Computed values

Calculations on LiCuSc2Se4 (I-42m) (shear strain of +1.8% between the [100] and [001] directions) with r2SCAN0 yield a computed smallest direct gap of 3.507 eV.
With HSE06, we obtain for Mg2PN3 (Cmc2_1) (under biaxial strain of +1% in the (100) plane) a computed smallest direct gap of 5.812 eV.
With SCAN+rVV10, we obtain for ordered MgS0.8Te0.2 (I-4m2) a computed smallest direct gap of 2.474 eV.
With HSE06, we obtain for Fr2KSbH2F4 (I4/mmm) a computed smallest direct gap of 2.982 eV, a hole mass (harmonic mean over directions) of 1.077 m_e, a shear modulus (Hill average) of 13.05 GPa, a Young's modulus (Hill average) of 33.09 GPa, an elastic constant C11 of 45.87 GPa and an elastic constant C12 of 23.06 GPa.
Calculations on RbSnH (P2_1/m) (with the lattice vectors of KSnH) with rev-vdW-DF2 yield a computed smallest direct gap of 0.624 eV.
With r2SCAN, we obtain for RbTlSe (R3m) (with the lattice vectors of RbTlS) a computed smallest direct gap of 1.821 eV.
Calculations on ordered Sn0.125Si0.875 (Cm) (under biaxial strain of +1.6% in the (001) plane) with GFN1-xTB (tight binding) yield a computed smallest direct gap of 0.528 eV.
Calculations on GeC (P4_2/mnm) with PBEsol+SOC yield a computed smallest direct gap of 2.233 eV.